DFT results

| crystal | system | theory | remark | C 1s BE shift with respect to C attached to 3 H and one N in the free CpHf(NMe2)3 molecule [eV] | initial-state contribution to ΔEB(C 1s), referenced to the C site with one N and 3 H neighbors in Hf(C5H5)(NMe2)3(g) [eV] | core-hole screening contribution to the C 1s BE shift (referenced to C with 3 H and one N as bonded neighbors in HfCp(NMe2)3 vapor) [eV] |
|---|---|---|---|---|---|---|
| hydroxylated α-quartz SiO2(0001) (9.7 geminal OH/nm²) | C atom (in C11H25HfN3; bonded to 3 H and N; 3.0 Å above the adsorbate-free surface's top heavy atom; one of 5 alike) of reacted HfCp(NMe2)3 (turned into C11H25HfN3 (with H2 from the slab, on O)), at a coverage of 0.70/nm² | r²SCAN ΔSCF on r²SCAN+rVV10 geometries | not checked against measurements; other products may be lower | 1.09 | 1.57 | -0.48 |